DFT results

| Crystal | Space group | System | Theory | Result |
|---|---|---|---|---|
| AlSb | F-43m | recoiling Sb atom, bonded to 4 Al, 144-atom cell at 0 K, kicked about 3° off [111], 68° from pointing at a bonded neighbour, on a line that passes 2.3 Å from the Al atom 4.6 Å ahead, one trajectory after a recoil of 13.1 eV | r2SCAN molecular dynamics | kinetic energy of the struck atom (at 863.64 fs) 0.11 eV |
| AlF3 | - | recoiling Al atom, α-AlF3 structure, bonded to 6 F, 176-atom cell at 0 K, kicked along [-0.73 1 -0.27 0.68], 43° from pointing at a bonded neighbour, on a line that passes 0.8 Å from the F atom 3.6 Å ahead, one trajectory after a recoil of 29.7 eV | r2SCAN molecular dynamics | kinetic energy of the struck atom (at 3.86 fs) 25.61 eV; kinetic energy of the struck atom (at 5.43 fs) 22.07 eV; kinetic energy of the struck atom (at 7.07 fs) 18.53 eV; kinetic energy of the struck atom (at 10.74 fs) 14.09 eV; kinetic energy of the struck atom (at 16.18 fs) 10.99 eV; kinetic energy of the struck atom (at 23.73 fs) 5.50 eV |
| GaN | P63mc | recoiling Ga atom, wurtzite structure, bonded to 4 N, 192-atom cell at 0 K, kicked about 3° off [0001], 3° from pointing at a bonded neighbour, on a line that passes 0.1 Å from the N atom 1.9 Å ahead, one trajectory after a recoil of 42.8 eV | r2SCAN molecular dynamics | kinetic energy of the struck atom (at 58.2 fs) 0.55 eV; kinetic energy of the struck atom (at 86.02 fs) 0.68 eV; kinetic energy of the struck atom (at 129.56 fs) 0.88 eV; kinetic energy of the struck atom (at 195.35 fs) 1.82 eV; kinetic energy of the struck atom (at 290.55 fs) 0.26 eV; kinetic energy of the struck atom (at 434.49 fs) 0.53 eV |
| ordered In0.5Ga0.5As | - | primary knock-on indium atom, CuAu-type ordered zincblende, As_4 first-neighbour shell, 144 atoms, T = 0 K, direction [-0.52 -0.3 1] at 24° to the closest bond, passing 1.1 Å from the As atom 2.4 Å ahead, one MD run with a 17.2 eV recoil | r2SCAN molecular dynamics | kinetic energy of the struck atom (at 835.49 fs) 0.09 eV |
| GaSb (gallium(III) antimonide) | #216 | primary knock-on gallium atom, 4-fold coordinated by Sb, 144 atoms in the cell, 0 K, knock-on direction ≈3° from [100] and 53° from an outward bond vector, Sb atom 4.7 Å ahead and 2.0 Å off that line, one run with recoil energy 13.1 eV | r2SCAN molecular dynamics | kinetic energy of the struck atom (at 59.17 fs) 7.15 eV; kinetic energy of the struck atom (at 89.15 fs) 2.51 eV; kinetic energy of the struck atom (at 132.81 fs) 0.08 eV; kinetic energy of the struck atom (at 198.34 fs) 0.02 eV; kinetic energy of the struck atom (at 295.84 fs) 0.24 eV; kinetic energy of the struck atom (at 438.34 fs) 0.18 eV |
| InP (indium monophosphide) | #216 | primary knock-on phosphorus atom, 4-fold coordinated by In, 144 atoms in the cell, 0 K, knock-on direction ≈3° from [100] and 52° from an outward bond vector, In atom 4.5 Å ahead and 1.9 Å off that line, one run with recoil energy 10.9 eV | r2SCAN molecular dynamics | kinetic energy of the struck atom (at 38.62 fs) 3.34 eV; kinetic energy of the struck atom (at 58.64 fs) 1.21 eV; kinetic energy of the struck atom (at 88.5 fs) 0.14 eV; kinetic energy of the struck atom (at 130.24 fs) 0.11 eV; kinetic energy of the struck atom (at 192.85 fs) 0.48 eV; kinetic energy of the struck atom (at 291.98 fs) 0.15 eV |
| MoS2 (moly disulfide) | - | primary knock-on molybdenum atom, 2H polytype, coordinated by 6 S, 150-atom supercell, T = 0 K, r2SCAN+rVV10 lattice parameters, recoil direction about 3° from [-1010] and 38° from the direction to a bonded neighbor, impact parameter 1.5 Å with the S atom 1.9 Å ahead, single trajectory at a recoil energy of 42.8 eV | r2SCAN molecular dynamics | kinetic energy of the struck atom (at 69.65 fs) 1.79 eV; kinetic energy of the struck atom (at 102.13 fs) 1.47 eV; kinetic energy of the struck atom (at 153.04 fs) 0.21 eV; kinetic energy of the struck atom (at 228.46 fs) 0.66 eV; kinetic energy of the struck atom (at 340.56 fs) 0.19 eV; kinetic energy of the struck atom (at 512.82 fs) 0.25 eV |
| AlAs | F-43m | recoiling Al atom, bonded to 4 As, 144-atom cell at 0 K, kicked along [0.34 0.92 -1], 49° from pointing at a bonded neighbour, on a line that passes 1.0 Å from the Al atom 3.9 Å ahead, one trajectory after a recoil of 9.95 eV | r2SCAN molecular dynamics | kinetic energy of the struck atom (at 37.57 fs) 3.72 eV; kinetic energy of the struck atom (at 55.51 fs) 1.62 eV; kinetic energy of the struck atom (at 80.81 fs) 0.61 eV; kinetic energy of the struck atom (at 124.64 fs) 0.57 eV; kinetic energy of the struck atom (at 183.08 fs) 0.27 eV; kinetic energy of the struck atom (at 270.73 fs) 0.09 eV |